PtCu2 in C2/m, +2% biaxial strain in the (001) plane by DFT-LDA => electronic DOS in a window of about ±0.2 eV centered on the Fermi energy 0.407 states/eV per atom, strain energy 9.271 meV/atom, average in-plane normal stress (+ tensile, − compressive) 5.883 GPa
GeSb2SeTe3, isolated sheet by PBE0@PBE (remark: doubtful) => electron affinity 4.53 eV
w-boron nitride in P63mc by mBJ => computed E_gap 6.69 eV [experiment: BN (hexagonal, P63/mmc): band gap = 6.4 eV (approximate)]
Cd5HgS3Se3 in Cm, +2% biaxial strain in the (001) plane by DFT (PBEsol) => conduction-band effective mass 0.05 mₑ